First-principles data

WC gives MoPt3Al2 in P4/mmm, tetragonal (with the lattice vectors of MoRh3Al2) a density of states within about 0.2 eV of the Fermi energy of 0.638 states/eV per atom.
DFT-PBEsol predicts that MgAl5 in P-62m, hexagonal (remark: doubtful) has a density of states within about 0.2 eV of the Fermi energy of 0.422 states/eV per atom.
hybrid DFT (HSE06) predicts that Ti2MoNi in Fm-3m (on the lattice of Ti2MoAl) has a density of states within about 0.2 eV of the Fermi energy of 0.353 states/eV per atom, a spin polarization P close to the Fermi level of 29.14 % and a maximum atom-resolved spin moment of 0.935 Bohr magnetons.
vdW-DF3-opt1 gives TaRu3Ge2 in P4/mmm, tetragonal a density of states within about 0.2 eV of the Fermi energy of 0.584 states/eV per atom.
hybrid DFT (HSE06) gives Sr2CuGa3 in Pmm2, orthorhombic a density of states within about 0.2 eV of the Fermi energy of 0.559 states/eV per atom.
DFT (r2SCAN) predicts that LaTi2Ga2 in I4/mmm, tetragonal has a density of states within about 0.2 eV of the Fermi energy of 0.779 states/eV per atom, a spin polarization P close to the Fermi level of 7.20 % and a maximum atom-resolved spin moment of 0.961 Bohr magnetons.
PBEsol+SOC predicts that TiMoCu6 in P4/mmm has a density of states within about 0.2 eV of the Fermi energy of 0.552 states/eV per atom.
WC gives WFe3Si2 in P4/mmm, tetragonal (+0.75% [100] uniaxial strain) a density of states within about 0.2 eV of the Fermi energy of 0.533 states/eV per atom.